Computed values

Task: estimate the TM result for a neutral magnesium-site vacancy (V_Mg) (12-fold site) in CaMg8Cu4 (C2/m) (26-atom host supercell).
Answer: density of electronic states g(E) within roughly 0.4 eV on either side of the Fermi level 0.433 states/eV per atom

Task: estimate the HSE06 result for Sc4RuCu2Ga (R-3m).
Answer: density of electronic states g(E) within roughly 0.2 eV on either side of the Fermi level 0.450 states/eV per atom

Task: estimate the HSE06 result for Sn substituting for Y in YAlO3 (Pnma) (1 in 8).
Answer: cell parameter a 5.327 Å, unit-cell edge length b 7.376 Å, c lattice constant 5.168 Å, doped-site bond distance d_avg, averaged over the 8 nearest neighbours 2.434 Å and volumetric strain based on volume per atom 0.234 %

Q: What does r2SCAN give for a neutral oxygen-site vacancy (V_O) in Ca4PtBiO (I4mm) (35-atom host supercell)?
A: The density of electronic states g(E) within roughly 0.4 eV on either side of the Fermi level is 0.359 states/eV per atom.

Q: What does optB88-vdW give for Ta3Re3S11Cl (P-1) (distant pair)?
A: The density of electronic states g(E) within roughly 0.4 eV on either side of the Fermi level is 0.277 states/eV per atom.

Task: estimate the PBEsol+U result for the (100) surface of ScInCrF6 (C2) (11.6 Å film).
Answer: ionization potential 5.91 eV

Q: What does r2SCAN give for Pd9Sn2Bi (P4/mmm)?
A: The cell parameter a is 4.039 Å and the c lattice constant is 12.08 Å.

Q: What does PET-OMat-S (machine-learned potential) give for gallium on the silicon site (Ga_Si) (next to 7 Hf, 1 Ni and 1 Si) in Hf3NiSi3 (C2/m) (1/18 substitution)?
A: The ΔE_sub is 0.73 eV.